{"compound": "Zr₄Zn₃Al intermetallic", "space_group": "#123", "method": "PBEsol", "average volume per atom [Å³/atom]": 18.0}
{"compound": "Sr₈BiSb₃O₂", "space_group": "#38", "method": "r2SCAN", "average volume per atom [Å³/atom]": 31.1}
{"compound": "Cd2MgS3", "space_group": "Cc", "method": "PET-OMat-S (machine-learned potential)", "average volume per atom [Å³/atom]": 25.1}
{"compound": "TiTaMo₂ intermetallic", "space_group": "#99", "method": "r2SCAN", "average volume per atom [Å³/atom]": 16.4}
{"compound": "CaNi4Sb2", "space_group": "P42/mnm", "method": "PET-OMat-S (machine-learned potential)", "average volume per atom [Å³/atom]": 16.6}
{"compound": "Zr₆Ni₂LiCu₃Al₆", "space_group": "#174", "method": "PBEsol", "average volume per atom [Å³/atom]": 16.1}
{"compound": "SrLaNiO₄ (strontium lanthanum nickel oxide)", "space_group": "#107", "method": "r2SCAN", "average volume per atom [Å³/atom]": 12.9}
{"compound": "ZrSnSe₄ (zirconium tin selenide)", "space_group": "#2", "method": "vdW-DF-C09", "average volume per atom [Å³/atom]": 25.5}